Simulation summary

Formula  System  Theory  Remark  Cu 2p3/2 core-level binding energy relative to EF (calibrated against one experimental peak) [eV]  XPS chemical shift of Cu 2p3/2 from the substrate component [eV]  Cu 2p3/2 BE shift from the substrate line (initial-state part only) [eV]  Screening component of the substrate-referenced copper 2p3/2 binding-energy shift [eV]
bare Cu(111)  surface Cu atom (bonded to 9 Cu, and to C and Co of the adsorbate; 0.1 Å above the adsorbate-free surface's top heavy atom) beside the adsorbed product of the step CoCp(CO)2 → Co(C5H5)(CO)* + CO*, coverage 1.14 per nm²  r²SCAN ΔSCF on r²SCAN+rVV10 geometries  its lab check passed, but had no case like this; not fully relaxed in its magnetic state; the product may have lower forms  932.96  0.16  0.24  -0.08